First-principles data

c-BN, Si$_\text{B}$-Mg$_\text{B}$ complex, charge +1, spin 1/2, about Cs symmetry, nucleus: B with 4 N at 1.54 to 1.56 Å, 1.54 Å from the atom with the most spin by PBEsol on HSE06 geometries => isotropic ¹¹B hyperfine coupling a -8.64 MHz, axial ¹¹B hyperfine coupling b (A∥ = a + 2b) 0.82 MHz, quadrupole coupling eQVzz/h of ¹¹B 0.26 MHz, net spin on the atom (in its Voronoi cell) 0.002 electrons